Computed values

rev-vdW-DF2 gives the reaction Ru(dmbd)(CO)3* → Ru(CH3C(CH2)C(CH2)CH2)(CO)3* + H* on Ru(10-15) precovered with 11.8 H per nm² (1.69 nm² cell, dmbd: 2,3-dimethylbutadiene) (remark: this method missed its lab check on clean surfaces' barriers) a transition-state energy relative to the gas-phase reactant of -1.28 eV.
optB88-vdW//rev-vdW-DF2 predicts that Mo((CH3)3CN)2Cl2* -> Mo(CH3C(CH2)(CH3)N)((CH3)3CN)Cl2* + H* on Mo(110) with 14.3×10¹⁴ Al cm⁻² preadsorbed (1.75 nm² cell) (remark: the same calculation in rev-vdW-DF2 missed its lab check on clean surfaces' barriers) has a transition-state energy relative to the gas-phase reactant of -1.67 eV.
r²SCAN+rVV10//rev-vdW-DF2 gives the fragmentation of surface-bound AlCp(N(CH3)2)2 into Al(N(CH3)2)2 and cyclopentadienyl adsorbates on the aluminum/ruthenium-terminated (110) facet of RuAl (remark: the same calculation in rev-vdW-DF2 missed its lab check; the slab's lower magnetic state isn't used) a transition-state energy relative to the gas-phase reactant of -3.76 eV.
rev-vdW-DF2 predicts that the reaction Rh(acac)(cod)* → Rh(CH3C(O)CHC(CH2)O)(cod)* + H* on Rh(211) precovered with 11.2 H per nm² (1.78 nm² cell, acac: acetylacetonate, cod: 1,5-cyclooctadiene) (remark: this method missed its lab check on clean surfaces' barriers; any barrier to entering the layer is left out) has a transition-state energy relative to the gas-phase reactant of -1.67 eV.